DFT results

compound & symmetry & case & method & remark & result & measured \\
\hline
Sr$_{3}$ZnAl$_{3}$Si$_{2}$ (strontium zinc aluminum silicide) & #189 & - & HISS & doubtful & density of states within about 0.2 eV of the Fermi energy 0.330 states/eV per atom & - \\
Y2Sc2AlN5 & R3m & -2% uniaxial strain along [1-100] & PBEsol & - & lowest zone-centre optic mode frequency (negative when imaginary) 102.8 cm-1 & - \\
Na2Pd3Se4 & Fmmm & - & PBEsol & - & ΔE$_{f}$ -0.6 eV atom⁻¹ & - \\
zinc-blende ZnSe & F-43m & - & PBEsol & doubtful & direction-averaged lattice contribution to the thermal conductivity at 300 K 19.82 W/m·K; κ$_{l}$,avg (300 K, no isotope scattering) 20.85 W/m·K & thermal conductivity = 18 W/(m K) (cubic, single crystal) \\